Computed values

Formula & Case & Theory & Remark & Result \\
\hline
clean W(110) + 10.6 Cl/nm² & recoil ejection of WCl from the surface, WCl recoiling as a unit along the outward normal, bound to the surface by 10 W–W bonds, its W initially 2.38 Å below the uppermost atom, 0.85 nm² supercell at 0 K & PBEsol on r2SCAN geometries & the same calculation in r2SCAN missed its lab check on differences between elements' cohesive energies & frozen-atom removal energy (to take neutral WCl far away with every atom frozen) 9.76 eV \\
product complex of the gas-phase ligand exchange Al(N(CH3)2)3 + Si2H6 → AlH(N(CH3)2)2 + CH3N(CH3)SiH2SiH3 & S = 0 & ωB97X-D3(BJ) & - & entropy at 298 K and 1 bar relative to the separated reactants -179.3 J/(mol K); total Hirshfeld charge on the first reactant's atoms 0.08 e \\